SiN (space group Pnnm) was studied in DFT-r2SCAN, where its θ$_D$ from elastic constants equals 826.8 K.
Within DFT-HSE06, TiPt2Al5 (space group P2/m) is found to have a θ$_D$ from elastic constants of 355.8 K.
Within DFT-PBEsol, PtCu$_5$ (space group P2/m) is found to have a θ$_D$ from elastic constants of 341.4 K.
NbCu$_2$ (space group I4/mmm) was studied in DFT-r2SCAN, where its θ$_D$ from elastic constants equals 352.8 K.
Ba$_2$BiH (space group P4/nmm) was studied in DFT-PBEsol, where its θ$_D$ from elastic constants equals 187.1 K.
Within DFT-r2SCAN, Rb$_2$CdPb (space group Cmcm) (on the lattice of Cs2CdPb) is found to have a θ$_D$ from elastic constants of 91.36 K.
TiTaCo$_5$Pt (space group Pmm2) was studied in DFT-r2SCAN, where its θ$_D$ from elastic constants equals 500.9 K.
Pd$_2$Cu$_2$Sn (space group C2/m) was studied in DFT-PBEsol, where its θ$_D$ from elastic constants equals 251.0 K.
Within DFT-r2SCAN, BaIn$_2$ (space group Imma) is found to have a θ$_D$ from elastic constants of 206.7 K.
Within PET-OMat-S (machine-learned potential), In7GaAs4Sb4 (space group Pm) is found to have a θ$_D$ from elastic constants of 207.0 K.
Within DFT-PBEsol, BaAl$_2$TiO$_6$ (space group R-3) is found to have a θ$_D$ from elastic constants of 512.8 K.
ZrRuFeAl (space group F-43m) was studied in DFT-PBEsol, where its θ$_D$ from elastic constants equals 454.6 K.